ωB97M-V/C-PCM//B3LYP-D4 with no outer waters predicts that the aqueous-phase ligand exchange between [Hf(OH)4(H2O)2] and C8H6O4 yielding [Hf(C8H4O4)(OH)2(H2O)3] + H2O (ligand, in any protonation state: phthalate) (remark: not checked against measurements, and ωB97M-V/SMD's mean absolute error on binding constants is 9.3 log units) has a log10 of the equilibrium constant at 25 °C of 7.5.
LC-ωPBE-D3(BJ)/SMD//B3LYP-D4 with no outer waters predicts that the reaction [WO4]²⁻ + C2H4O3 ⇌ [WO2(C2H2O3)(OH)2]²⁻ in aqueous solution (ligand, in any protonation state: glycolate) (remark: not checked against measurements, and ωB97M-V/SMD's mean absolute error on binding constants is 9.3 log units) has a log10 of the equilibrium constant at 25 °C of 5.3.
DLPNO-CCSD(T)/CBS//B3LYP-D4 plus ωB97M-V/SMD solvation with no outer waters predicts that the reaction [Ge(OH)6]²⁻ + C6H6O ⇌ [Ge(C6H5O)(OH)5]²⁻ + H2O in aqueous solution (ligand, in any protonation state: phenolate) (remark: not checked against measurements, and ωB97M-V/SMD's mean absolute error on binding constants is 9.3 log units) has a log10 of the equilibrium constant at 25 °C of 0.9.
PBE0-D3(BJ)/SMD//B3LYP-D4 with no outer waters predicts that the aqueous-phase ligand exchange between [MoO(OH)3(H2O)] and C2H8O7P2 yielding [MoO(C2H6O7P2)(OH)(H2O)2] + H2O (ligand, in any protonation state: 1-hydroxyethane-1,1-diphosphonate) (remark: not checked against measurements, and ωB97M-V/SMD's mean absolute error on binding constants is 9.3 log units) has a log10 of the equilibrium constant at 25 °C of 8.5.
ωB97M-V/SMD//B3LYP-D4 with 12 explicit outer waters gives the reaction [TiO(OH)4]²⁻ + C7H6O3 ⇌ [Ti(C7H4O3)(OH)4]²⁻ + H2O in aqueous solution (ligand, in any protonation state: salicylate) (remark: not checked against measurements, and ωB97M-V/SMD's mean absolute error on binding constants is 2.5 log units) a log10 of the equilibrium constant at 25 °C of 11.7 and a standard Gibbs energy of reaction at 25 °C of -66.9 kJ/mol.
r2SCAN-D4/SMD//B3LYP-D4 with 12 explicit outer waters gives the reaction [TiO(C3H2O4)(OH)2]²⁻ + C3H4O4 ⇌ [Ti(C3H2O4)2(OH)2]²⁻ + H2O in aqueous solution (ligand, in any protonation state: malonate) (remark: not checked against measurements, and ωB97M-V/SMD's mean absolute error on binding constants is 2.5 log units) a log10 of the equilibrium constant at 25 °C of 10.3.
r2SCAN-D4/SMD//B3LYP-D4 with 12 explicit outer waters gives the formation of [Hf(C6H12NO3)(OH)(H2O)2] from [Hf(OH)4(H2O)2] and C6H15NO3 in aqueous solution with release of 3 H2O (ligand, in any protonation state: triethanolamine) (remark: not checked against measurements, and ωB97M-V/SMD's mean absolute error on binding constants is 2.5 log units) a log10 of the equilibrium constant at 25 °C of 7.7.
ωB97M-V/C-PCM//B3LYP-D4 with no outer waters gives the equilibrium [Sb(OH)6]⁻ + C2H2O4 ⇌ [Sb(C2O4)(OH)4]⁻ + 2 H2O in aqueous solution (ligand, in any protonation state: oxalate) (remark: not checked against measurements, and ωB97M-V/SMD's mean absolute error on binding constants is 9.3 log units) a log10 of the equilibrium constant at 25 °C of 12.3.
PBE0-D3(BJ)/SMD//B3LYP-D4 with 12 explicit outer waters predicts that the ligand-exchange equilibrium [Hf(OH)2(H2O)6]²⁺ + C6H6O3 ⇌ [Hf(C6H5O3)(OH)(H2O)4]²⁺ + 3 H2O in water (ligand, in any protonation state: maltolate) (remark: not checked against measurements, and ωB97M-V/SMD's mean absolute error on binding constants is 2.5 log units) has a log10 of the equilibrium constant at 25 °C of 14.0.
PBE0-D3(BJ)/SMD//B3LYP-D4 with no outer waters predicts that the reaction [Hf(HPO4)(OH)4(H2O)]²⁻ + H3PO4 ⇌ [Hf(HPO4)(H2PO4)(OH)3(H2O)]²⁻ + H2O in aqueous solution (ligand, in any protonation state: phosphate) (remark: not checked against measurements, and ωB97M-V/SMD's mean absolute error on binding constants is 9.3 log units) has a log10 of the equilibrium constant at 25 °C of 14.8.
ωB97M-V/C-PCM//B3LYP-D4 with no outer waters predicts that the aqueous equilibrium [TaOF2(OH)2(H2O)]⁻ + HF ⇌ [TaOF3(OH)(H2O)]⁻ + H2O (remark: not checked against measurements, and ωB97M-V/SMD's mean absolute error on binding constants is 9.3 log units) has a log10 of the equilibrium constant at 25 °C of 9.9.
r2SCAN-D4/SMD//B3LYP-D4 with no outer waters predicts that the equilibrium [TaO(OH)4(H2O)]⁻ + C7H6O3 ⇌ [TaO(C7H4O3)(OH)2(H2O)]⁻ + 2 H2O in aqueous solution (ligand, in any protonation state: salicylate) (remark: not checked against measurements, and ωB97M-V/SMD's mean absolute error on binding constants is 9.3 log units) has a log10 of the equilibrium constant at 25 °C of 9.3.
ωB97M-V/SMD//B3LYP-D4 with no outer waters gives the aqueous equilibrium [WO3(OH)]⁻ + C3H6O3 ⇌ [WO2(C3H4O3)(OH)(H2O)]⁻ (ligand, in any protonation state: L-lactate) (remark: not checked against measurements, and ωB97M-V/SMD's mean absolute error on binding constants is 9.3 log units) a log10 of the equilibrium constant at 25 °C of 5.8 and a standard Gibbs energy of reaction at 25 °C of -33.2 kJ/mol.
PBE0-D3(BJ)/SMD//B3LYP-D4 with no outer waters gives the formation of [MoO(C6H5O7)(H2O)2] from [MoO(OH)3(H2O)] and C6H8O7 in aqueous solution with release of 2 H2O (ligand, in any protonation state: citrate) (remark: not checked against measurements, and ωB97M-V/SMD's mean absolute error on binding constants is 9.3 log units) a log10 of the equilibrium constant at 25 °C of 5.4.
r2SCAN-D4/SMD//B3LYP-D4 with no outer waters predicts that the formation of [Ru(C6H5O7)(OH)(H2O)2] from [Ru(OH)4(H2O)2] and C6H8O7 in aqueous solution with release of 3 H2O (ligand, in any protonation state: citrate) (remark: not checked against measurements, and ωB97M-V/SMD's mean absolute error on binding constants is 9.3 log units) has a log10 of the equilibrium constant at 25 °C of 16.5.
ωB97M-V/SMD//B3LYP-D4 with no outer waters predicts that the equilibrium in water between reactants [WO3(OH)]⁻ + C2H4O3 and products [WO2(C2H2O3)(OH)]⁻ + H2O (ligand, in any protonation state: glycolate) (remark: not checked against measurements, and ωB97M-V/SMD's mean absolute error on binding constants is 9.3 log units) has a log10 of the equilibrium constant at 25 °C of 6.2 and a standard Gibbs energy of reaction at 25 °C of -35.2 kJ/mol.
r2SCAN-D4/SMD//B3LYP-D4 with 12 explicit outer waters predicts that the aqueous-phase ligand exchange between [WO(OH)3(H2O)2] and C2H4O2 yielding [WO(C2H3O2)(OH)2(H2O)2] + H2O (ligand, in any protonation state: acetate) (remark: not checked against measurements, and ωB97M-V/SMD's mean absolute error on binding constants is 2.5 log units) has a log10 of the equilibrium constant at 25 °C of 2.0.
ωB97M-V/C-PCM//B3LYP-D4 with no outer waters predicts that the aqueous 1:1 reaction between [Ge(OH)6]²⁻ and neutral C7H6O3 yielding [Ge(C7H4O3)(OH)4]²⁻ with loss of 2 H2O (ligand, in any protonation state: salicylate) (remark: not checked against measurements, and ωB97M-V/SMD's mean absolute error on binding constants is 9.3 log units) has a log10 of the equilibrium constant at 25 °C of 16.0.
r2SCAN-D4/SMD//B3LYP-D4 with 12 explicit outer waters predicts that the reaction [TiO(OH)4]²⁻ + C6H6O ⇌ [TiO(C6H5O)(OH)3]²⁻ + H2O in aqueous solution (ligand, in any protonation state: phenolate) (remark: not checked against measurements, and ωB97M-V/SMD's mean absolute error on binding constants is 2.5 log units) has a log10 of the equilibrium constant at 25 °C of 1.6.
ωB97M-V/SMD//B3LYP-D4 with 12 explicit outer waters plus a DLPNO-CCSD(T) correction found without them gives the aqueous equilibrium [Ge(C2H3O2)(OH)5]²⁻ + C2H4O2 ⇌ [Ge(C2H3O2)2(OH)4]²⁻ + H2O (ligand, in any protonation state: acetate) (remark: not checked against measurements, and ωB97M-V/SMD's mean absolute error on binding constants is 2.5 log units) a log10 of the equilibrium constant at 25 °C of 2.2.
r2SCAN-D4/SMD//B3LYP-D4 with no outer waters predicts that the reaction [WO4]²⁻ + C6H6O ⇌ [WO3(C6H5O)(OH)]²⁻ in aqueous solution (ligand, in any protonation state: phenolate) (remark: not checked against measurements, and ωB97M-V/SMD's mean absolute error on binding constants is 9.3 log units) has a log10 of the equilibrium constant at 25 °C of -4.8.
ωB97M-V/C-PCM//B3LYP-D4 with no outer waters gives the aqueous-phase ligand exchange between [MoO(OH)3(H2O)] and C5H8O2 yielding [MoO(C5H7O2)(OH)2(H2O)] + H2O (ligand, in any protonation state: acetylacetonate) (remark: not checked against measurements, and ωB97M-V/SMD's mean absolute error on binding constants is 9.3 log units) a log10 of the equilibrium constant at 25 °C of 6.3.
ωB97M-V/SMD//B3LYP-D4 with 12 explicit outer waters plus a DLPNO-CCSD(T) correction found without them predicts that the aqueous equilibrium [Ge(OH)5]⁻ + C6H5NO2 ⇌ [Ge(C6H4NO2)(OH)4]⁻ + H2O (ligand, in any protonation state: picolinate) (remark: not checked against measurements, and ωB97M-V/SMD's mean absolute error on binding constants is 2.5 log units) has a log10 of the equilibrium constant at 25 °C of 5.8.
ωB97M-V/SMD//B3LYP-D4 with 12 explicit outer waters predicts that the formation of [Ta(C6H10NO4)(OH)2(H2O)] from [TaO(OH)3(H2O)2] and C6H13NO4 in aqueous solution with release of 3 H2O (ligand, in any protonation state: bicinate) (remark: not checked against measurements, and ωB97M-V/SMD's mean absolute error on binding constants is 2.5 log units) has a log10 of the equilibrium constant at 25 °C of 7.2 and a standard Gibbs energy of reaction at 25 °C of -40.9 kJ/mol.
r2SCAN-D4/SMD//B3LYP-D4 with 12 explicit outer waters gives the formation of [Pt(C2H4NO2)(OH)3(H2O)] from [Pt(OH)4(H2O)2] and C2H5NO2 in aqueous solution with release of 2 H2O (ligand, in any protonation state: glycinate) (remark: not checked against measurements, and ωB97M-V/SMD's mean absolute error on binding constants is 2.5 log units) a log10 of the equilibrium constant at 25 °C of 10.0.
r2SCAN-D4/SMD//B3LYP-D4 with 12 explicit outer waters predicts that the equilibrium in water between reactants [Sb(OH)6]⁻ + C2H4O2 and products [Sb(C2H3O2)(OH)5]⁻ + H2O (ligand, in any protonation state: acetate) (remark: not checked against measurements, and ωB97M-V/SMD's mean absolute error on binding constants is 2.5 log units) has a log10 of the equilibrium constant at 25 °C of 1.4.
LC-ωPBE-D3(BJ)/SMD//B3LYP-D4 with no outer waters predicts that the aqueous equilibrium [Ru(OH)4(H2O)2] + C2H2O4 ⇌ [RuO(C2O4)(H2O)3] + 2 H2O (ligand, in any protonation state: oxalate) (remark: not checked against measurements, and ωB97M-V/SMD's mean absolute error on binding constants is 9.3 log units) has a log10 of the equilibrium constant at 25 °C of 15.2.
ωB97M-V/SMD//B3LYP-D4 with 12 explicit outer waters predicts that the aqueous-phase ligand exchange between [NbO(OH)3(H2O)2] and C2H4O2 yielding [NbO(C2H3O2)(OH)2(H2O)2] + H2O (ligand, in any protonation state: acetate) (remark: not checked against measurements, and ωB97M-V/SMD's mean absolute error on binding constants is 2.5 log units) has a log10 of the equilibrium constant at 25 °C of 3.0 and a standard Gibbs energy of reaction at 25 °C of -17.2 kJ/mol.
PBE0-D3(BJ)/SMD//B3LYP-D4 with 12 explicit outer waters gives the formation of [ReO3(C3H3O4)(H2O)2] from [ReO3(OH)(H2O)] and C3H4O4 in aqueous solution (ligand, in any protonation state: malonate) (remark: not checked against measurements, and ωB97M-V/SMD's mean absolute error on binding constants is 2.5 log units; a species may have a lower form) a log10 of the equilibrium constant at 25 °C of -4.6.